r²SCAN run on V2HgTeO8 (space group No. 81) finished: net magnetic moment μ = 0.00 Bohr magnetons per atom
HSE run on PtBrCl2 (space group No. 12) finished: calculated bandgap energy = 1.18 eV
r²SCAN run on YLa3Sb2 (space group No. 115) finished: ΔE_f = -1.01 eV atom⁻¹
r2SCAN+rVV10 run on RbK2As (space group Fm-3m) finished: ρ = 3.02 g/cc, energy relative to competing phases = -1 meV/atom, cohesive energy = 1.89 eV atom⁻¹